DFT results

HfO2 in Pca21, C on O's site next to interstitial H, charge 0, spin 1/2, on the O site with 3 Hf at a mean 2.10 Å, about C1 symmetry, nucleus: Hf with 6 O at 2.07 to 2.22 Å, 1 C at 2.14 Å and 1 H at 2.55 Å, 2.14 Å from the atom with the most spin by PBEsol on HSE06 geometries (remark: this charge is never the stable one; the electron may be partly the host's own; the isotropic part lacks core polarization) → isotropic hyperfine coupling constant of ¹⁷⁷Hf -22.3 MHz, ¹⁷⁷Hf dipolar HFC A_dip (A∥ = A_iso + 2A_dip) 1.07 MHz